cubic NaF(100) grown on hexagonal WS₂(0001) by r2SCAN+rVV10 => work of separation (WoS) 0.249 J m⁻², shortest distance across the interface 3.01 Å, interface dipole -0.399 eV
monolayer PdSe₂ on a NbSe₂ electrode by r2SCAN+rVV10 => energy per unit area to separate the interface into unrelaxed slabs 0.306 J m⁻², vertical separation d_z at the interface 3.10 Å, contact work function 5.79 eV, vacuum-level shift ΔE_vac upon sheet adsorption -0.351 eV
InP(110) covered by Mg by r2SCAN with HSE06 band edges (remark: this method failed a lab check: a barrier's change between two contacts on one III–V crystal; this method failed a lab check: a barrier's change between two nitrides or other such compounds on Si or Ge) => Φ_Bn 0.0296 eV, Φ_Bp 1.31 eV
copper containing dissolved fluorine at 750 kelvin by r²SCAN => ΔG_seg (bulk → GB) -0.896 eV, solute segregation energy at the strongest trapping site -1.23 eV, volume misfit of the solute atom 0.606 Å^3